| compound | symmetry | case | functional | remark | result | expt. |
|---|---|---|---|---|---|---|
| tetragonal ordered CuGa0.5Al0.5Se2 | I-4 | +1.5% uniaxial strain along [100] | DFT-PBE | - | directional harmonic mean hole mass ⟨1/mh*⟩⁻¹ 0.211 m0 | - |
| In2SbCl | - | 2D sheet | vdW-DF-C09 | doubtful | directional harmonic mean hole mass ⟨1/mh*⟩⁻¹ 2.179 m0 | - |
| fluorite cadmium fluoride | Fm-3m | at 4 GPa | DFT (r2SCAN) | - | directional harmonic mean hole mass ⟨1/mh*⟩⁻¹ 2.747 m0; melting point 1269 K | CdF2 (cubic, Fm-3m) at ambient pressure: melting point 1345 K |
| rhombohedral ordered ScIn0.5Ga0.5O3 | R3 | +1.5% biaxial strain in the (0001) plane | DFT-PBEsol | doubtful | directional harmonic mean hole mass ⟨1/mh*⟩⁻¹ 2.394 m0 | - |
| orthorhombic lead hafnium tin oxide Pb3HfSn2O9 | Cmmm | on the lattice of Pb3HfTi2O9 | SCAN | doubtful | directional harmonic mean hole mass ⟨1/mh*⟩⁻¹ 0.546 m0 | - |
| Pb3Hg2S5 | C2/m | - | DFT (r2SCAN) | - | directional harmonic mean hole mass ⟨1/mh*⟩⁻¹ 0.647 m0 | - |
| alpha-bismuth triborate | - | +1.5% biaxial strain in the (100) plane | DFT-PBEsol | doubtful | directional harmonic mean hole mass ⟨1/mh*⟩⁻¹ 1.614 m0 | - |
| CdZn2S3 | P3m1 | - | DFT-PBE | - | directional harmonic mean hole mass ⟨1/mh*⟩⁻¹ 0.475 m0 | - |
| monoclinic Sc2Al3B3N8 | Pm | - | DFT-PBEsol | - | directional harmonic mean hole mass ⟨1/mh*⟩⁻¹ 1.352 m0 | - |
| tetragonal lanthanum oxychloride | P4/nmm | - | DFT-PBEsol | doubtful | directional harmonic mean hole mass ⟨1/mh*⟩⁻¹ 1.000 m0 | - |
| hexagonal potassium silver selenide K5AgSe3 | P-62m | - | rSCAN | doubtful | directional harmonic mean hole mass ⟨1/mh*⟩⁻¹ 4.052 m0 | - |
| trigonal Mg3H4O5 | P-3m1 | +2.4% uniaxial strain along [1-100], other dimensions held | PBE+D3(BJ) | - | directional harmonic mean hole mass ⟨1/mh*⟩⁻¹ 1.242 m0; energy relative to the unstrained structure 2.320 meV atom⁻¹; uniaxial tensile stress (negative in compression) 4.282 GPa | - |
| monoclinic ordered SnS0.5Se0.25Te0.25 | Pm | +1% biaxial strain in the (100) plane, other dimensions held | GLLB-SC | - | directional harmonic mean hole mass ⟨1/mh*⟩⁻¹ 0.477 m0 | - |
| trigonal magnesium tin zinc oxide MgSn3Zn2O6 | P3m1 | - | DFT-PBEsol | doubtful | directional harmonic mean hole mass ⟨1/mh*⟩⁻¹ 4.082 m0 | - |
| PbSi4C7 | P-6 | -1.5% uniaxial strain along [1-100] | PBE+D3(BJ) | doubtful: the gap is so narrow that the bands may be inverted | directional harmonic mean hole mass ⟨1/mh*⟩⁻¹ 0.121 m0 | - |
| orthorhombic indium aluminum nitride In2AlN3 | Cmc21 | - | PW91 | - | directional harmonic mean hole mass ⟨1/mh*⟩⁻¹ 0.340 m0 | - |
| BAlAsSb | R3m | - | DFT-PBEsol | - | directional harmonic mean hole mass ⟨1/mh*⟩⁻¹ 0.213 m0; GH 53.43 GPa; modulus of elasticity (Hill average) 131.9 GPa; C11 161.6 GPa; C12 42.00 GPa | - |
| rhombohedral lead zirconium tin oxide Pb2ZrSnO6 | R3m | - | DFT (LDA) | - | directional harmonic mean hole mass ⟨1/mh*⟩⁻¹ 0.816 m0 | - |
| tetragonal calcium lead titanium oxide CaPbTi2O6 | I-42m | - | DFT-PBEsol | doubtful | directional harmonic mean hole mass ⟨1/mh*⟩⁻¹ 1.085 m0 | - |
| hexagonal AlB3N4 | P-6m2 | at 4 GPa | r²SCAN+D3(BJ) | - | directional harmonic mean hole mass ⟨1/mh*⟩⁻¹ 1.259 m0 | - |
| trigonal ordered Ge0.125Si0.875C | P3m1 | -2.25% uniaxial strain along [0001] | GFN1-xTB (tight binding) | - | directional harmonic mean hole mass ⟨1/mh*⟩⁻¹ 0.892 m0; energy relative to the unstrained structure 7.797 meV atom⁻¹; uniaxial tensile stress (negative in compression) -9.787 GPa | - |
| GaB2As3 | Imm2 | - | PW91 | - | directional harmonic mean hole mass ⟨1/mh*⟩⁻¹ 0.200 m0 | - |
| monoclinic CdInS2Br | C2/m | - | PBE+D3(BJ) | doubtful | directional harmonic mean hole mass ⟨1/mh*⟩⁻¹ 0.911 m0 | - |
| trigonal ordered In0.5Ga0.5N | P3m1 | - | PW91 | - | directional harmonic mean hole mass ⟨1/mh*⟩⁻¹ 0.163 m0 | - |
| α-iron(III) fluoride | - | - | DFT (LDA) | doubtful | directional harmonic mean hole mass ⟨1/mh*⟩⁻¹ 1.495 m0 | - |
| trigonal zinc beryllium nitride ZnBe2N2 | P-3m1 | - | WC | - | directional harmonic mean hole mass ⟨1/mh*⟩⁻¹ 0.630 m0 | - |
| monoclinic Si2GeN4 | P21/m | +1% uniaxial strain along [100] | DFT-PBE | - | directional harmonic mean hole mass ⟨1/mh*⟩⁻¹ 1.112 m0 | - |
| monoclinic scandium gallium oxide ScGaO3 | C2/m | - | optB88-vdW | doubtful | directional harmonic mean hole mass ⟨1/mh*⟩⁻¹ 2.048 m0 | - |
| beta-tin selenide | Cmcm | - | DFT (r2SCAN) | - | directional harmonic mean hole mass ⟨1/mh*⟩⁻¹ 0.097 m0 | SnSe (orthorhombic, distorted NaCl, Pnma): hole mass 0.15 m_e |
| monoclinic ordered ScAl0.5Ga0.5O3 | Cm | - | DFT-PBEsol | doubtful | directional harmonic mean hole mass ⟨1/mh*⟩⁻¹ 1.832 m0 | - |
| trigonal ordered WSe0.5Te1.5 | P-3m1 | - | DFT (LDA) | - | directional harmonic mean hole mass ⟨1/mh*⟩⁻¹ 0.562 m0 | - |
| defect chalcopyrite zinc indium telluride | - | at 6 GPa | DFT (LDA) | - | directional harmonic mean hole mass ⟨1/mh*⟩⁻¹ 0.137 m0 | - |